Computed values

MACE-MPA-0 (machine-learned potential) predicts that MnAu2Ga (Fm-3m) (+1.2% uniaxial strain along [110]) (remark: without LO-TO splitting) has a highest zone-center phonon frequency of 154 cm⁻¹.
HSEsol predicts that TaNi₅ (F4̄3m) (-2.4% strain applied along the [111] axis) has a volume of 11.1 Å³ per atom.
SevenNet-l3i5 (machine-learned potential) predicts that B₂CS (I4̄2d) has a volume of 9.0 Å³ per atom.
HISS+SOC gives Cs₄AgI₃ (Cmmm) (under 8 GPa) a calculated smallest direct gap of 1.282 eV.